alpha-aluminum oxide, Cd at the Al position, charge 0, spin 1/2, about C1 symmetry, nucleus: O with 3 Al at 1.83 to 1.95 Å and 1 Cd at 2.23 Å, 2.67 Å from the atom with the most spin by hybrid DFT (HSE06) => integrated p spin density inside the atomic PAW sphere 0.057 electrons
rutile GeO2 (P42/mnm), Si on Ge's site next to a vacancy of Ge, charge -2, spin 1, about C1 symmetry, nucleus: O with 1 Si at 1.80 Å and 2 Ge at 1.90 to 1.96 Å, 6.33 Å from the atom with the most spin by hybrid DFT (HSE06) => integrated p spin density inside the atomic PAW sphere 0.098 electrons